DFT results

intermetallic RuIrCu, thin (101)-oriented layer, about 10 Å thick, with Ni for the outermost Cu by DFT-HSE06 -> calculated Eg 0.0 eV
Bi2Sb2S3Te3 in Pm, two-dimensional crystal, 2 layers by DFT (LDA) -> calculated Eg 0.5 eV
MnP-type IrSi in Pnma, (110) surface, 8.4 Å film by DFT-HSE06 -> calculated Eg 0.0 eV
Bi2Si2O7(110) in C2/m, 11.1 Å film by DFT-HSE06 -> calculated Eg 4.1 eV